Simulation summary

When In [Fm-3m] is calculated with HSE06, the calculated electronic band gap is 0.00 eV. As measured, In (phase not stated) has a band gap of 0 eV (a metal, no gap).
We ran r2SCAN on tetragonal Ga4Bi2SeS [I-4m2, #119] and found that its formation energy is -0.13 eV atom⁻¹.
We ran PBEsol on orthorhombic AuAg4In [Cmmm, #65] and found that its lowest zone-centre optic mode frequency (negative when imaginary) is 67.36 cm⁻¹.
We ran r2SCAN on Ba3Ga2Ge2 [Immm] (+2.4% biaxial strain in the (001) plane) and found that its lattice constant a is 4.440 Å, its lattice constant b is 5.208 Å, its c is 19.50 Å, its density ρ is 5.131 g/cm^3, its mean nearest-neighbour distance is 2.967 Å and its shortest center-to-vertex distance in the Ge coordination polyhedron is 2.628 Å.
When orthorhombic BaSr2CaS4 [Cmmm, #65] ((001) in-plane biaxial strain of -3%) is calculated with HSE06 (remark: doubtful), the electron effective mass is 0.41 m_e.
When cubic IrBiSe [P213, #198] (-1.6% axial strain in the [111] direction) is calculated with DD-r²SCANH, the calculated electronic band gap is 0.94 eV.
We ran PBEsol on orthorhombic CaMn2C2 [Fddd, #70] (spin-paired calculation) and found that its density of electronic states g(E) within roughly 0.2 eV on either side of the Fermi level is 1.103 states/eV per atom and its ΔE vs. FM start is 37.04 meV per Mn atom.
We ran HSE06 on orthorhombic Mn3NP [Cmcm, #63] (antiferromagnetic order between adjacent (100) planes) and found that its total magnetic moment per atom is 0.00 Bohr magnetons per atom.